Computed values

chalcopyrite LiInSe2 (space group I-42d) by r²SCAN => bulk modulus 34 GPa
Al2AsP(112) surface (space group P-4m2, tetragonal) by r²SCAN => specific surface energy 0.9 J/m^2
YNiIn2(170) surface (space group Cmcm, orthorhombic), nonmagnetic calculation by r²SCAN => specific surface energy 1.1 J/m^2
GeSb12O20 (space group I23, cubic) by r²SCAN => formation energy per atom -1.4 eV atom⁻¹